{"compound": "the transition state of the gas-phase oxidative addition RhH(PF3)3 + SiH2Cl2 → RhH(SiH2Cl)Cl(PF3)3", "system": "singlet path", "method": "ωB97X-D3(BJ)", "Si···Cl separation in the bond undergoing cleavage [angstrom]": 2.18, "MBO of the breaking Si–Cl bond": 0.82, "length of the forming Rh–Si bond [angstrom]": 2.66, "Mayer bond order of the forming Rh-Si bond": 0.42, "length of the forming Rh–Cl bond [angstrom]": 2.46, "Mayer bond order of the forming Rh-Cl bond": 0.50}
{"compound": "the gas-phase insertion SiCl(CH3)3 + SiHCl → CH3Si(CH3)2SiHCl2", "method": "ωB97X-D3(BJ)", "Si–Cl distance in the product (broken bond) [angstrom]": 3.56, "Mayer bond order (MBO) of the cleaved Si–Cl bond in the product": 0.00, "Si-Si distance (new bond in the product) [Å]": 2.32, "Si-Si Mayer bond order (new bond in the product)": 0.89, "newly formed Si–Cl bond distance in the product [angstrom]": 2.06, "Mayer bond order of the product's new silicon–chlorine bond": 1.13}
{"compound": "second transition state in the aqueous cleavage of the Si-Cl bond of Si(SiH3)3-Cl (a cluster model of silicon after a halogen's etch) by HF", "system": "4 further explicit waters, etchant at 1 mol/L, associative path; at this point: Si-Cl breaks", "method": "B3LYP-D4/C-PCM", "Si–Cl_LG distance (LG: leaving group) [angstrom]": 2.885, "imaginary frequency magnitude [cm^-1]": 53}
{"compound": "precursor complex in the gas-phase ligand metathesis of ZnCl2 with SiH2I2 giving ZnClI and SiH2ClI", "system": "multiplicity: singlet", "method": "ωB97X-D3(BJ)", "r(Si–Cl) for the bond made in the reaction [angstrom]": 3.67, "Si-Cl Mayer bond order (bond formed by the reaction)": 0.00}
{"compound": "transition state for the gas-phase ligand-exchange reaction MoO2Cl2 + SiF4 → MoO2ClF + SiClF3", "system": "S = 0 pathway", "method": "ωB97X-D3(BJ)", "length of the forming Si–Cl bond [angstrom]": 2.30, "Mayer bond order of the forming Si-Cl bond": 0.65}
{"compound": "first-order saddle point along the gas-phase silylation pathway from GeCl4 + Si2Cl6 to GeCl3SiCl3 + SiCl4", "system": "S = 0 pathway", "method": "ωB97X-D3(BJ)", "length of the forming Si–Cl bond [angstrom]": 2.20, "Mayer bond order of the forming Si-Cl bond": 0.78}
{"compound": "reactant complex of the gas-phase addition WO2Cl2 + SiCl(CH3)3 → WO(Si(CH3)3(O))Cl3", "system": "multiplicity: singlet", "method": "ωB97X-D3(BJ)", "Si–Cl distance (bond broken in the reaction) [angstrom]": 2.12, "Si-Cl MBO (bond broken on reaction)": 0.91, "r(W–Cl) for the bond made in the reaction [angstrom]": 3.00, "W-Cl Mayer bond order (bond formed by the reaction)": 0.21, "r(Si–O) for the bond made in the reaction [angstrom]": 3.41, "Si-O Mayer bond order (bond formed by the reaction)": 0.00}